Simulation summary

At the DFT (r2SCAN) level, InCr2 (space group I4/mmm) shows a formation energy of 0.4 eV/atom. At the PET-OMat-S (machine-learned potential) level, ZnHgCd3Se5 (space group Cm) shows a formation energy of -0.5 eV/atom. According to DFT (PBEsol), Ti2SiGe (space group Pmn2_1) has a formation energy of -0.7 eV/atom. According to PET-MAD-S 1.6 (machine-learned potential), Pt6GeSi2 (space group P-6) has a formation energy of -0.6 eV/atom. At the SevenNet-l3i5 (machine-learned potential) level, AlScO3 (space group R32) shows a formation energy of -3.2 eV/atom. According to PET-OMat-S (machine-learned potential), C40 NbSi2 (space group P6_422) has a formation energy of -0.5 eV/atom. When it is measured, the formation enthalpy is -32.1 kcal/mol, or -0.464 eV/atom (298 K). According to SevenNet-0 (machine-learned potential), AuCu3-type Pb3La has a formation energy of -0.4 eV/atom. Experiment gives it a formation enthalpy of -206 kJ/mol (AuCu3 type, 298 K, calorimetry). At the DFT (PBEsol) level, SnHfGeSi3N8 (space group Pm) shows a formation energy of -0.7 eV/atom. At the DFT (PBE) level, ZrHfSi2 (space group Pmc2_1) (remark: doubtful: it includes the strain energy of another functional's geometry) shows a formation energy of -0.9 eV/atom. According to PBE+D3(BJ), 3R-NbSe2 (space group R3m) has a formation energy of -0.9 eV/atom. According to DFT (PBEsol), SiGe3As4O2 (space group P1) has a formation energy of -0.5 eV/atom. According to DFT (PBE), PbSrS2O8 (space group Pmc2_1) has a formation energy of -1.8 eV/atom. At the PBEsol+D3(BJ) level, InAlO3 (space group R3c) shows a formation energy of -2.5 eV/atom. According to DFT (PBE), 15R-ZnS (space group R3m) has a formation energy of -0.8 eV/atom. In experiments on ZnS (phase not stated), the formation enthalpy is -205.6 kJ/mol (298 K). According to PET-MAD-S 1.6 (machine-learned potential), AlMo3 (space group Immm) has a formation energy of -0.2 eV/atom. At the DFT (LDA) level, B20 CoGe (space group P2_13) shows a formation energy of -0.2 eV/atom. At the DFT (PBEsol) level, RbCl (space group Pm-3m) shows a formation energy of -1.9 eV/atom. In the lab, RbCl (NaCl type, Fm-3m) shows a formation enthalpy of -435 kJ/mol. According to DFT (PBEsol), orthorhombic InS has a formation energy of -0.5 eV/atom. When it is measured, the formation enthalpy is -33.6 kcal/mol, or -0.729 eV/atom (298 K, combustion calorimetry). At the r2SCAN+D3(BJ) level, a sheet of 1T-SnSe2 (space group P-3m1) (1 layer) shows a formation energy of -0.4 eV/atom. According to r2SCAN+D3(BJ), HfZrS4 (space group C2/m) has a formation energy of -1.9 eV/atom. At the DFT (PBE) level, Al4P3Sb (space group Amm2) shows a formation energy of -0.4 eV/atom. At the DFT (r2SCAN) level, Sn2VSc (space group Pmn2_1) (remark: doubtful: it includes the strain energy of another functional's geometry) shows a formation energy of -0.2 eV/atom. At the MACE-MPA-0 (machine-learned potential) level, MnP-type PdGe (space group Pnma) shows a formation energy of -0.5 eV/atom. At the DFT (PBE) level, TiHfSi2 (space group P2_1/m) shows a formation energy of -0.8 eV/atom.